DFT (r2SCAN) gives monoclinic VZnAs (space group C2) a near-Fermi-level density of states (DOS, window half-width ≈ 0.2 eV) of 0.717 states/eV per atom.

DFT (r2SCAN) predicts that hexagonal CuMg4As3 (space group P-6m2) has a near-Fermi-level density of states (DOS, window half-width ≈ 0.2 eV) of 0.101 states/eV per atom.

DFT (r2SCAN) gives rhombohedral AgIn2 (space group R3m) (uniaxial strain ∥ [11-20]: +1.5%) (remark: doubtful: the cells may differ in a second way, such as a distortion that only some of them made, so their differences needn't come from the stated change) a near-Fermi-level density of states (DOS, window half-width ≈ 0.2 eV) of 0.364 states/eV per atom.

DFT-PBE gives orthorhombic AlGaO3 (space group Pnma) a V/N of 9.6 Å^3/atom.

Stillinger-Weber (force field) gives hexagonal mercury sulfide (space group P6_3mc) ((0001) in-plane biaxial strain of +1.5%) an E(ε) − E(0) of 3.868 meV per atom and a mean in-plane normal stress in the tension-positive convention of 1.625 GPa.

DFT-PBE gives orthorhombic BaI2 (space group Pnma) (+3% biaxial strain in the (001) plane) an E(ε) − E(0) of 6.305 meV per atom and a mean in-plane normal stress in the tension-positive convention of 0.741 GPa.

DFT-PBE predicts that Ta2NbGe6 (space group C222) has a near-Fermi-level density of states (DOS, window half-width ≈ 0.2 eV) of 0.389 states/eV per atom.

DFT (LDA) gives cubic MgZn3S4 (space group Pm-3m) a V/N of 16.0 Å^3/atom.